Calculated properties

We ran DFT (r2SCAN) on Eu5(BO3)3Cl (C2221) and found that its magnetic moment is 1.94 μB per atom.
When Fr$_{2}$KNiF$_{6}$ (I4/mmm) is calculated with r2SCAN+U, the magnetic moment is 0.10 μB per atom.
We ran r2SCAN+rVV10 on Cs2US2F2 (C2/m) and found that its magnetic moment is 0.00 μB per atom.
We ran DFT (r2SCAN) on CaLaO$_{2}$(O$_{2}$) (Cm) and found that its magnetic moment is 0.17 μB per atom.
When Mo$_{3}$Ni (Cmmm) is calculated with DFT (r2SCAN), the magnetic moment is 0.02 μB per atom.
When C$_{6}$H$_{18}$N$_{2}$O$_{10}$Te$_{2}$V$_{2}$ (P2$_{1}$/c) is calculated with r2SCAN+U+rVV10, the magnetic moment is 0.00 μB per atom.
We ran DFT (r2SCAN) on Ba3Sr3PuO8 (R-3m) and found that its magnetic moment is 0.27 μB per atom.
We ran DFT (r2SCAN) on Y6NiPt (Pmc21) and found that its magnetic moment is 0.17 μB per atom.
We ran r2SCAN+rVV10 on Fr$_{2}$LiGdI$_{6}$ (Fm$\bar{3}$m) and found that its magnetic moment is 0.70 μB per atom.
We ran r2SCAN+U on BaCrF$_{6}$ (C2/m) and found that its magnetic moment is 0.25 μB per atom.
When Y3Au (Cmcm) is calculated with DFT (r2SCAN), the magnetic moment is 0.35 μB per atom.
We ran r2SCAN+U+rVV10 on K$_{3}$NaFeCl$_{6}$ (C2/c) and found that its magnetic moment is 0.00 μB per atom.
When SrCo$_{2}$GaN (Cmcm) is calculated with DFT (r2SCAN), the magnetic moment is 0.00 μB per atom.
We ran r2SCAN+U on RbNaPuBr$_{6}$ (P$\bar{3}$1c) and found that its magnetic moment is 0.44 μB per atom.
When Sn$_{2}$VI$_{6}$ (C2/m) is calculated with r2SCAN+U+rVV10, the magnetic moment is 0.33 μB per atom.
When ZnNpO$_{4}$ (Cmmm) is calculated with DFT (r2SCAN), the magnetic moment is 0.00 μB per atom.